Computed values

Calculations on Eu1 Pb2 S3 (space group P-3m1, trigonal) with r²SCAN+rVV10 yield an interband ε2 (0.5 eV) of 4.0, an interband ε2 (0.75 eV) of 4.6, an interband ε2 (1 eV) of 5.0, an interband ε2 (1.25 eV) of 4.2, an interband ε2 (1.5 eV) of 1.9 and an interband ε2 (2 eV) of 2.3.